rev-vdW-DF2 gives CH₂OH* dissociation to CH₂* + OH* on Si-terminated WSi₂(112) (tetragonal phase) (remark: this method missed its lab check) an activation barrier relative to the adsorbed reactant of 0.87 eV.
ωB97M-V//r²SCAN+rVV10 gives the etch step *OH + *OH → *O + H2O(g) (H2O forming from OH and a neighbouring OH; once the site has reacted with 2 HF) on Al₂O₃(0001) (α phase, bare surface) (in-plane supercell area: 1.37 nm2) (remark: not checked against measurements; the initial surface may have a lower form) a forward activation energy of 1.56 eV and a reverse barrier from the adsorbed products of 0.02 eV.
HSE06 gives a Ge dangling bond (backed by two Si and one Ge) with added H near the interface of SiO2 on relaxed Si0.25Ge0.75(001) (within Si₀.₂₅Ge₀.₇₅, 0.9 Å from interface no. 1) (remark: one site in one model) a net spin moment of the cell at charge 0 of 0.00 μ_B.
r²SCAN+rVV10 gives yttrium-doped Al₀.₆₇Sc₀.₃₃N, hexagonal BN-like polymorph with planarity enforced, 8.33% cation-site doping (epitaxial constraint: wurtzite-phase (0001), biaxial strain 0%, single quasirandom configuration, Al₂₈Sc₁₆Y₄N₄₈) (remark: not checked against measurements) an a-axis length of 3.327 Å and a lattice constant c of 4.570 Å.